DFT results

| Compound | Functional | Distance to the nearest Ta atom (at the easiest hop's saddle) [Å] | Height above the clean surface's outermost atom (at the easiest hop's saddle) [Å] | Bader charge (at the easiest hop's saddle) [e] | Magnitude of its Hirshfeld spin moment (at the easiest hop's saddle) [μB] |
|---|---|---|---|---|---|
| individual Mo adatom on Ta(110) at +3% (tensile) in-plane biaxial strain | r2SCAN+rVV10 | 2.42 | 1.81 | -0.44 | 0.90 |